First-principles data

Crystal, Symmetry, Theory, Net moment [μB/atom]
Tl2Fe2Br7, "Cm, monoclinic", r2SCAN+U+rVV10, 0.1
CaY2RhO6, "P21/c, monoclinic", r²SCAN, 0.1
Nb7S12, "C2/m, monoclinic", r2SCAN+rVV10, 0.0
Y2MgCo2, P4/mbm, r²SCAN, 0.0
Zr4CoNiP2, "Pm, monoclinic", r²SCAN, 0.0
MoFe2Pt3, "P4/mmm, tetragonal", r²SCAN, 0.0
RbEu2Cl6, "P-31m, trigonal", r2SCAN+rVV10, 1.4
nickel aluminum oxide, "Cm, monoclinic", r2SCAN+U, 0.0